First-principles data

With GFN1-xTB (tight binding), we obtain for SnPbGe₃Si₃ (Pm, No. 6) ((001)-plane biaxial strain: -1.6%) an energy relative to the unstrained cell of 3.792 meV/atom and a mean in-plane stress, positive in tension of -1.413 GPa.
Calculations on ilmenite-type ZnTiO₃ (R3̄, No. 148) (uniaxially strained by +2.25% along [0001], zero transverse strain) with DFT-PBEsol yield an energy relative to the unstrained cell of 4.077 meV/atom and a uniaxial stress, positive in tension of 5.599 GPa.
Calculations on CuBC₄N₄ (P4̄3m, No. 215) ((111)-plane biaxial strain: -2.4%) with N12 yield an energy relative to the unstrained cell of 3.388 meV/atom and a mean in-plane stress, positive in tension of -1.363 GPa.
Calculations on Sc₂InN₃ (P3̄m1, No. 164) ((0001)-plane biaxial strain: -3.6%) with LAK yield an energy relative to the unstrained cell of 49.31 meV/atom and a mean in-plane stress, positive in tension of -18.88 GPa.
With rev-vdW-DF2, we obtain for Al2NP (R3m) (-3.6% biaxial strain in the (0001) plane) an energy relative to the unstrained cell of 27.70 meV/atom and a mean in-plane stress, positive in tension of -8.511 GPa.
Calculations on Ba₂PbF₆ (Immm, No. 71) ((010)-plane biaxial strain: +0.8%) with optB88-vdW yield an energy relative to the unstrained cell of 0.799 meV/atom and a mean in-plane stress, positive in tension of 0.835 GPa.
Calculations on ordered Sr₀.₂₅Ca₀.₇₅O (Pm3̄m, No. 221) ((001)-plane biaxial strain: +3%, cell clamped out of plane) with rigid-ion Morse (force field) yield an energy relative to the unstrained cell of 19.29 meV/atom and a mean in-plane stress, positive in tension of 6.449 GPa.
Calculations on ordered Ge₀.₇₅Si₀.₂₅ (P3m1, No. 156) ((0001)-plane biaxial strain: -1%) with GFN1-xTB (tight binding) yield an energy relative to the unstrained cell of 2.363 meV/atom and a mean in-plane stress, positive in tension of -1.623 GPa.
With MACE-MPA-0 (machine-learned potential), we obtain for chalcopyrite MgSiP₂ (I4̄2d, No. 122) (+2.25% shear deformation between [100] and [001]) an energy relative to the unstrained cell of 1.529 meV/atom and a shear stress of 1.030 GPa.
With DFT-r2SCAN, we obtain for VFeSb (P63/mmc) (+1.5% uniaxial strain along [1-100]) (remark: doubtful: the cells may differ in a second way, such as a distortion that only some of them made, so their differences needn't come from the stated change) an energy relative to the unstrained cell of -24.31 meV/atom and a uniaxial stress, positive in tension of -2.118 GPa.
Calculations on Cu₂ZnSnS₄ (I4̄, No. 82) (-1.5% strain applied along the [001] axis) with vdW-DF2 yield an energy relative to the unstrained cell of 0.696 meV/atom and a uniaxial stress, positive in tension of -0.628 GPa.
With PET-MAD-S 1.6 (machine-learned potential), we obtain for fluorite-type PtAl₂ (+1.12% shear deformation between [001] and [110]) an energy relative to the unstrained cell of 0.321 meV/atom and a shear stress of 0.457 GPa.